First-principles data

r2SCAN ΔSCF gives a Zn atom (neighbours O at 1.91, 1.93 and 2.08 Å; H at 1.61 Å; nearest metal Zn at 2.83 Å; 1.61 Å from the defect) at interstitial H (charge -1; as H on metal; nearest metals Zn at 1.6 Å, Zn at 1.7 Å, Ga at 3.0 Å, In at 3.1 Å and Zn at 3.1 Å) in amorphous InGaZnO4 of low density (5.24 g/cm³) (remark: not checked against measurements; a learned potential made the glass; usually not the lowest form at this charge; includes a lasting rearrangement of the glass; without the cell's charged background, about 0.2 eV higher per unit of positive charge) an E_B(Zn 2p) − ⟨E_B(Zn 2p, defect-free film)⟩ of -0.39 eV.